{"formula": "Cs2LiCr(CN)6", "sg": "Fm-3m", "xc": "r2SCAN + spin-orbit coupling", "Cr orbital moment for magnetization along the c axis [μ_B]": -0.013, "orbital moment per Cr atom (M ∥ a) [μ_B]": -0.013}
{"formula": "tetragonal MnPt2Cu", "sg": "P4/mmm", "xc": "r2SCAN + spin-orbit coupling", "Mn orbital moment for magnetization along the c axis [μ_B]": 0.032, "Pt orbital moment for magnetization along the c axis [μ_B]": -0.003, "orbital moment per Mn atom (M ∥ a) [μ_B]": 0.036, "orbital moment per Pt atom (M ∥ a) [μ_B]": -0.004}
{"formula": "orthorhombic NiPt5", "sg": "Cmmm", "xc": "r2SCAN + spin-orbit coupling", "orbital moment per Ni atom (M ∥ a) [μ_B]": 0.019, "orbital magnetic moment of nickel with spins along the b axis [μ_B]": 0.040}
{"formula": "MnScInBr6", "sg": "P312", "xc": "r2SCAN + spin-orbit coupling", "Mn orbital moment for magnetization along the c axis [μ_B]": 0.013, "orbital moment μ_L of Mn with magnetisation parallel to [1 −1 0] [μ_B]": 0.012}